Simulation summary

| crystal | case | theory | remark | result |
|---|---|---|---|---|
| Dy-doped antipolar orthorhombic Pbca ZrO2 with 18.8% Dy on the cation sites and 4.69% charge-compensating O vacancies on the O sites | zero stress, one Zr26Dy6O61 special quasirandom structure (SQS) | GGA-PBEsol | not checked against measurements; the polar phase is strongly distorted; a more distorted form of the stress-free polar phase is lower; the antipolar phase is strongly distorted; a more distorted form of the stress-free antipolar phase is lower | energy referenced to the polar Pca21 structure -9.1 meV per formula unit |
| a-SiO2 (4.1 OH/nm²) | reaction O-H* + HfI4 → O-HfI3* + HI at a full inhibitor layer of bis(dimethylamino)dimethylsilane (bound by SiMe2(NMe2)2 + H* → SiC4H12N* + C2H7N; 2.1 per nm²), less one molecule per cell,, 10 Pa gas pressure, 1.45 nm² cell | transition-state theory on rev-vdW-DF2//r2SCAN+rVV10 | not checked against measurements; an unconfirmed saddle; one patch of a glass that a learned potential made; the reference layer relaxed to a lower form; the slab has a lower form; with estimated vibrations | Arrhenius activation energy referenced to the adsorbed state at 250 °C 0.49 eV; log10(k/s⁻¹) from the adsorbed state at 250 °C 8.4; log10 of the reverse rate constant in s⁻¹ at 250 °C 10.2; log10 of the reaction probability at 250 °C -4.6 |